formula & symmetry & case & functional & remark & formation energy [eV per atom] \\
\hline
Sr5CaAg4Zn2 & C2/m & - & SOGGA & doubtful: it includes the strain energy of another functional's geometry & -0.13 \\
NaLiH$_2$S$_2$ & C2, #5 & - & PBEsol+D3(BJ) & doubtful: it includes the strain energy of another functional's geometry & -0.80 \\
MgZnS2 & P-4m2 & - & DFT (PBEsol) & - & -1.11 \\
ScPdIn & Cmcm, #63 & - & HSE06 hybrid DFT & doubtful: it includes the strain energy of another functional's geometry & -0.84 \\
Rb$_2$NaKH$_4$ & Cmmm, #65 & - & DFT-LDA & - & -0.24 \\
Mo$_2$Ni$_4$Al$_3$Ga$_3$ & I4/mmm, #139 & - & DFT-LDA & doubtful: it includes the strain energy of another functional's geometry & -0.39 \\
HgInPSe & R3m, #160 & - & PET-MAD-S 1.6 (machine-learned potential) & - & -0.34 \\
CaAlGeH & P3m1, #156 & - & DFT (PBEsol) & - & -0.50 \\
Zr$_4$CN$_2$ & I4/mmm, #139 & - & r2SCAN+SOC & - & -1.44 \\
Zr$_2$NiAl & Pmm2, #25 & - & r2SCAN meta-GGA & - & -0.33 \\
Cd$_6$S$_2$Te$_3$Se & P1, #1 & - & optB86b-vdW & doubtful: it includes the strain energy of another functional's geometry & -0.49 \\
Sc3Al3N2O6 & C2/m & - & WC & doubtful: it includes the strain energy of another functional's geometry & -2.77 \\
Cs$_5$H$_4$F & C2/m, #12 & - & DFT (PBEsol) & - & -0.69 \\
RbCdClBr$_2$ & P2$_1$/m, #11 & - & DFT (PBEsol) & - & -1.40 \\
Ag2SnS2Te & Cmc21 & - & SevenNet-0+D3(BJ) (machine-learned potential) & - & -0.19 \\
LuScNb$_2$O$_8$ & I-4m2, #119 & - & HSE06 hybrid DFT & - & -3.09 \\
V$_3$RuN & Pm-3m, #221 & - & r2SCAN meta-GGA & - & -0.64 \\
Ga$_7$As$_4$Sb$_3$ & R3m, #160 & - & r2SCAN meta-GGA & - & -0.32 \\
NbVN$_2$ & Pmm2, #25 & superlattice with 1/1 periodicity & r2SCAN meta-GGA & - & -1.27 \\
InSbO4 & F-43m & - & MS-PBEl & - & -1.07 \\
BaCa$_3$ZnAg & Imm2, #44 & - & HSE06 hybrid DFT & - & -0.13 \\
Si4GeSn3 & Amm2 & - & HSE06 hybrid DFT & - & 0.15 \\
tetragonal K2RbH2F & #139 & - & DFT (PBEsol) & - & -1.03 \\
Zr$_3$SSe$_3$Te$_2$ & P3m1, #156 & - & DFT-LDA & - & -1.25 \\